DFT results

hexagonal Ca3Cu8Sn4 [P63mc, no. 186] | r2SCAN | density 6.68 g/cm³ | energy above competing phases 5 meV/atom | cohesive energy 3.66 eV/atom | states at Fermi level 0.37 per eV per atom